V5GaAl2 [I4/mmm] / r2SCAN meta-GGA / avg. Bader vol. (V): 12.9 Å3 / avg. Bader vol. (Ga): 17.4 Å3 / avg. Bader vol. (Al): 14.9 Å3
rhombohedral ZnCaLi2F6 [R3] / r2SCAN shifted to the HSE06 gap / E_onset (direct absorption, α = 1/μm): 8.71 eV / theoretical onset energy in excess of the band gap Eg: 0.52 eV / E_onset (direct absorption, α = 10/μm): 9.36 eV / α_direct at λ = 589 nm: 0.00 per μm / ideal solar cell efficiency for a 0.5 μm thick absorber with direct absorption only: 0.0 %
Nb2Rh9Pd [P4/mmm] / r2SCAN meta-GGA / Nb 4d projected DOS at the Fermi level (states/eV per Nb atom): 0.42 / Rh 4d projected DOS at the Fermi level (states/eV per Rh atom): 0.76 / Pd 4d projected DOS at the Fermi level (states/eV per Pd atom): 0.73
monoclinic IrI2Br [C2/m] / r2SCAN+rVV10 / principal component of the electric field gradient at the iodine site: -71.0 ×10²¹ V/m² / quadrupole asymmetry parameter for iodine: 0.32 / magnitude of the I quadrupole coupling constant: 1181 MHz / highest pure quadrupole resonance frequency of iodine: 347 MHz / principal component of the electric field gradient at the bromine site: -42.0 ×10²¹ V/m² / quadrupole asymmetry parameter for bromine: 0.37
tetragonal ZnAg2O4 [I41/a] / HSE06 hybrid DFT / theoretical direct band gap: 2.25 eV / theoretical Eg (with SOC): 2.18 eV
Hf3CSb [Cmcm] / r2SCAN meta-GGA / K0: 153 GPa
hexagonal Y3LaSe4 [P63/mmc] / r2SCAN+rVV10 / VLT (10 nm film): 75 % / hyperbolic window width: 0.00 eV / mean imaginary part of the interband dielectric function from 800 to 2500 nm: 23
tetragonal Cr8V [I4/mmm] / r2SCAN meta-GGA / volume: 12.9 A^3/atom
monoclinic HoTbRb2Te4 [P2/m] / r2SCAN+rVV10 (remark: 4f levels left out) / theoretical VBM–CBM gap: 1.57 eV
monoclinic AlInAu6Ba2 [C2/m] / r2SCAN meta-GGA / n(Ba 5p) per atom summed over filled states: 6.0 / Ba 5p-band center vs. EF (occupied states): -14.16 eV / n(Au 5d) per atom summed over filled states: 9.7 / Au 5d-band center vs. EF (occupied states): -4.62 eV / n(In 5s) per atom summed over filled states: 1.4 / In 5s-band center vs. EF (occupied states): -6.12 eV
orthorhombic MoScB3 [Cmcm] / r2SCAN meta-GGA / unscreened plasma frequency: 3.52 eV / root-mean-square Fermi velocity: 5.18 ×10⁵ m/s / ρλ: 21.4 ×10⁻¹⁶ Ω m² / lowest Drude plasma frequency: 2.98 eV / Drude plasma energy (maximum over directions): 4.03 eV / resistivity scaling figure of merit ρλ for the best axis: 16.9 ×10⁻¹⁶ Ω m²
Na4AgBr5 [Immm] / r2SCAN+rVV10 / nearest-neighbour bond length d(Ag–Br): 2.89 Å / nearest-neighbour bond length d(Na–Br): 2.91 Å
tetragonal RuCaPF [P4/nmm] / r2SCAN meta-GGA / unscreened free-electron (Drude) plasma energy: 2.75 eV / minimum Drude plasma frequency over polarization directions: 0.19 eV / lowest volume plasmon energy Ep: 4.56 eV / transparency window width above the plasmon energy: 0.00 eV / solar absorptance αs (opaque): 63 % / VLT (10 nm film): 30 %
tetragonal CuRu3Y4 [P4/mmm] / r2SCAN meta-GGA / E_form: -0.33 eV atom⁻¹
tetragonal GaCo5V2B2 [P4/mbm] / r2SCAN meta-GGA / μ_0M_s: 0.49 T / spin polarization P at the Fermi energy: 80 %
tetragonal AlInCu2Pt2Zr2 [P-4m2] / r2SCAN meta-GGA / electronic density of states N(EF) with SO coupling: 0.36 per eV per atom
YbGeTe3 [P-31m] / r2SCAN+rVV10 / volume: 32.5 A^3/atom
triclinic C16H18N2O [P-1] / r2SCAN+rVV10 shifted to the HSE06 gap / RI at 589 nm (41° from the c axis): 1.61 / refractive index for 589 nm light polarised at an angle of 57° to the b-axis: 1.80 / refractive index for 589 nm light polarised at an angle of 35° to the b-axis: 1.88
rhombohedral Ta3ZrCa4N8 [R-3m] / r2SCAN meta-GGA / stiffness matrix element C11: 425 GPa / stiffness matrix element C12: 96.8 GPa / stiffness matrix element C13: 99.7 GPa / stiffness matrix element C33: 393 GPa / stiffness matrix element C44: 144 GPa / stiffness matrix element C14: -16.6 GPa
monoclinic VGaLiO4 [C2/m] / r2SCAN+U / mh* (∥ c): 1.6 m0 / hole effective mass along the b axis: 4.7 m0 / effective hole mass mh along the reciprocal axis a*: 19 m0
orthorhombic Sn3MgCs2Se8 [P212121] / r2SCAN+rVV10 / occupied Se 4p band center relative to the valence band maximum: -1.54 eV
orthorhombic CdEu2As2 [Cmc21] / r2SCAN+rVV10 / net magnetization: 2.80 μ_B/atom
TiTaMo [C2/m] / r2SCAN meta-GGA / principal component of the electric field gradient at the titanium site: 1.22 ×10²¹ V/m² / quadrupole asymmetry parameter for titanium: 0.04 / magnitude of the Ti quadrupole coupling constant: 7.28 MHz / highest pure quadrupole resonance frequency of titanium: 1.56 MHz / principal component of the electric field gradient at the tantalum site: -1.55 ×10²¹ V/m² / quadrupole asymmetry parameter for tantalum: 0.37
C5H10Cl2CuN4 [P-1] / r2SCAN+rVV10 shifted to the HSE06 gap / long-wavelength limit of the optical refractive index n∞: 1.66 / optical dielectric constant: 2.76 / refractive index n (λ = 589 nm): 1.69 / Δn(λ → ∞): 0.202 / birefringence at 589 nm: 0.227 / Abbe number: 33